According to DFT-r2SCAN, a neutral Sn-site vacancy in Sn4Ir (C2/m) (30-atom supercell, Ir-rich conditions) has a formation energy of 0.9 eV. At the vdW-DF level, a neutral Zr-on-Nb antisite in Nb2ZrHfS8 (C2/m) (24-atom cell, μi = μi(pure element)) (remark: doubtful: it includes the strain energy of another functional's geometry) shows a formation energy of -1.5 eV. According to HSE06+D3(BJ), a neutral O interstitial in InSbCl6 (P312) (24-atom cell, from the pure elements) (remark: doubtful: it includes the strain energy of another functional's geometry) has a formation energy of 0.6 eV. At the AM05 level, a neutral Cd-site vacancy in CdMg3Se4 (P-43m) (32-atom cell, μi = μi(pure element)) (remark: doubtful: it includes the strain energy of another functional's geometry) shows a formation energy of 4.0 eV. According to TM, a neutral Ba-site vacancy in TaCaBa2O6 (C2/m) (30-atom cell, μi = μi(pure element)) (remark: doubtful: it includes the strain energy of another functional's geometry) has a formation energy of 9.2 eV. At the DFT-PBEsol level, a neutral Te-site vacancy (8-fold site) in Sc7As2Te2 (Imm2) (33-atom cell, μi = μi(pure element)) shows a formation energy of 3.8 eV. According to DFT-r2SCAN, a neutral As-on-Al antisite (site 2 of 2) in Al3Ga2As5 (C2) (40-atom cell, μi = μi(pure element)) has a formation energy of 2.8 eV. At the SevenNet-l3i5 (machine-learned potential) level, a neutral Pd-on-Ge antisite in MnPdSrGe2 (I-4m2) (25-atom cell, μi = μi(pure element)) shows a formation energy of 0.4 eV.